Computed values

wurtzite AlN, Na dopant on an Al site (Na_Al), charge 0, spin 1, about Cs symmetry, nucleus: Al with 4 N at 1.87 to 1.89 Å, 1.89 Å from the atom with the most spin, mean of 2 alike / r2SCAN on HSE06 geometries (remark: the isotropic part lacks core polarization) / isotropic ²⁷Al hyperfine coupling a -13.4 MHz / axial ²⁷Al hyperfine coupling b (A∥ = a + 2b) 0.35 MHz
α-Al2O3 (R-3c), interstitial Co, charge 0, spin 1/2, about C1 symmetry, nucleus: Al with 5 O at 1.83 to 1.99 Å, 2.38 Å from the atom with the most spin / r2SCAN on HSE06 geometries (remark: this charge is never the stable one; the isotropic part lacks core polarization) / isotropic ²⁷Al hyperfine coupling a -42.1 MHz / axial ²⁷Al hyperfine coupling b (A∥ = a + 2b) -0.90 MHz